Simulation summary

| formula | space group | system | theory | remark | calculated Eg [eV] | experiment |
|---|---|---|---|---|---|---|
| ordered NaI0.25Br0.75 | Pm-3m, no. 221 | - | DD-RSH-CAM with spin-orbit coupling | - | 6.71 | - |
| NaAgNb2O6 | Pmc2_1, no. 26 | - | HSE06 hybrid DFT | - | 3.28 | - |
| Li3YI6 | C2 | - | HSE06 hybrid DFT | - | 4.06 | - |
| KPd2Se3 | R-3m, no. 166 | - | HSE06 hybrid DFT | - | 1.13 | - |
| La(HCO2)3 | R3m, no. 160 | - | HSE06 hybrid DFT | - | 6.08 | - |
| Sc(CO3)F | Pmma | - | an optimally tuned hybrid | - | 7.85 | - |
| MgGaCl3 | R3m, no. 160 | - | r2SCAN+rVV10 | - | 4.37 | - |
| Te2O3F2 | P-1, no. 2 | - | G0W0 with spin-orbit coupling | - | 5.33 | - |
| CuAl4As3Se2 | I-4m2, no. 119 | - | r2SCAN meta-GGA | - | 1.24 | - |
| NaZn4P3 | R-3m, no. 166 | - | HSE06 hybrid DFT | - | 1.15 | - |
| ordered HgI0.5Cl0.5 | I4mm, no. 107 | - | HSE06 hybrid DFT | - | 2.68 | - |
| β-Mg3As2 | - | - | an optimally tuned hybrid with spin-orbit coupling | - | 1.68 | Mg3As2 (cubic, Ia-3): band gap = 2.6 eV |
| MgSb2O4 | P4_2/mbc, no. 135 | - | HSE06 hybrid DFT | - | 3.34 | - |
| Ba(SCN)2 | C2/c | - | DD-r2SCANH with spin-orbit coupling | - | 5.92 | - |
| G-phase Sc6Ni7Al16 | - | - | r2SCAN meta-GGA | - | 0.00 | - |
| BaPr2ZnS5 | I4/mcm | - | HSE06 hybrid DFT | 4f levels left out | 2.09 | - |
| Sr2Ca2SbBr5 | Immm, no. 71 | start: r²SCAN | GW (G0W0 from r2SCAN) | - | 2.96 | - |
| Li2ZrS3 | P-1, no. 2 | - | HSE06 hybrid DFT | - | 1.90 | - |
| BaSrTh2N4 | R-3m | - | HSE06 hybrid DFT | - | 1.22 | - |
| Y4Ru2Te3 | C2/m, no. 12 | - | r2SCAN meta-GGA | - | 0.00 | - |
| Cd5Te4I2 | P-4m2, no. 115 | - | HSE06 hybrid DFT | - | 1.86 | - |
| HfTiH3 | R3m, no. 160 | - | r2SCAN meta-GGA | - | 0.00 | - |
| Ba2NiTiO5 | P4/mmm | start: r²SCAN | GW (G0W0 from r2SCAN) | - | 2.04 | - |
| BaSrNH | P3m1, no. 156 | - | DD-r2SCANH with spin-orbit coupling | - | 2.95 | - |